DFT results

| Formula | Symmetry | Case | Method | Remark | E_surf [J/m²] |
|---|---|---|---|---|---|
| Mg2Ge2AsP3 | C2 | (201)-oriented surface | r²SCAN | - | 0.8 |
| Zr5N6 | C2/m | (131)-oriented surface | GGA-PBEsol | - | 1.3 |
| Li2Ga7 | Cm | (31-1)-oriented surface | r²SCAN | may be polar | 0.8 |
| ScReAl | Imma | (013)-oriented surface | r²SCAN | - | 2.0 |
| BaAl3Si | I4mm | (001)-oriented surface | r²SCAN | - | 0.7 |
| TbScGe | I4/mmm | (001) surface | r²SCAN | - | 0.9 |
| Sr4SnN4 | P-1 | (011)-oriented surface | r²SCAN+U | - | 0.9 |
| Cs2In4O7 | P-31m | (0001)-oriented surface | r²SCAN+rVV10 | - | 0.9 |
| Sr3Pd2 | R-3 | (02-21)-oriented surface | r²SCAN+rVV10 | - | 0.7 |
| Ti3VMo | P2_1/m | (10-2)-oriented surface | r²SCAN | - | 2.2 |
| Nb3Re2C | P4_132 | (221)-oriented surface | r²SCAN | - | 2.7 |
| ZrTi2Ga4 | I4/mmm | (103)-oriented surface | r²SCAN | - | 1.7 |
| Nb2AsO6F | Imma | (013)-oriented surface | r²SCAN | perhaps lowered by a distortion | 0.2 |
| Hf3C2O | Immm | (103) surface | r²SCAN | - | 1.8 |
| Ag4Te5S | Pmmn | (201)-oriented surface | r²SCAN | - | 0.2 |
| MgCdZn2Te4 | I-42m | (001) surface | r²SCAN+rVV10 | - | 0.5 |